Simulation summary

Hf2ZrS6 (P-3m1), strained +3% in shear between [11-20] and [1-100]
functional: PBE+D3(BJ)
mean nearest-neighbour distance: 2.534 Å
shortest bond length from S to its first coordination sphere: 2.532 Å
first-shell S bond distance (max.): 2.563 Å

YSc2In2N5 (Imm2), +1% isotropic strain within the (001) plane
functional: hybrid DFT (HSE06)
calculated smallest valence-to-conduction band gap at the same k-point: 2.121 eV

GeSi11 (Cm), +3.6% biaxial strain parallel to (001), zero out-of-plane strain
functional: DFT (PBE)
effective mass of electrons: 0.29 m0

HfZr2SiO8 (R-3m)
functional: MACE-MPA-0 (machine-learned potential)
arithmetic mean of the Voigt and Reuss shear moduli: 74.25 GPa
VRH Young's modulus: 201.4 GPa
elastic stiffness c11: 311.6 GPa
elastic stiffness c12: 174.8 GPa
elastic stiffness c13: 203.1 GPa
elastic stiffness c33: 316.2 GPa

SrMgS2 (P4/mmm), at the lattice parameters of SrMgSe2
functional: r2SCAN+rVV10
effective mass of electrons: 0.21 m0

Li3Cr3SiO8 (P2)
functional: PBE+U
maximum local spin moment: 2.930 μB

SnGe3Se4 (Pm), -1.5% biaxial strain in the (001) plane
functional: DFT (LDA)
atomic volume: 22.4 Å³ per atom

lanthanum tantalate (P2/c)
functional: WC
calculated energy band gap: 3.81 eV